At the r2SCAN level, fcc Cu Σ5 (210)[001] symmetric tilt grain boundary with Co segregant (substituting for Cu, 3.5 solute atoms per nm²) (remark: the solute's site lies off the boundary plane) shows a d_min(Co-Cu) of 2.46 Å, a Bader charge qB of the Co impurity of 0.24 e, a grain boundary expansion relative to the clean boundary, measured along the boundary normal of -0.01 Å and a local magnetic moment on the Co solute of 1.89 μB.